Calculated properties

r²SCAN run on Fe₅Te₄ [I4/m] finished: mass density = 7.22 g/cc, decomposition energy (negative if stable) = 51 meV/atom, cohesive energy Ec = 3.67 eV atom⁻¹, Fermi-level density of states = 0.37 per eV per atom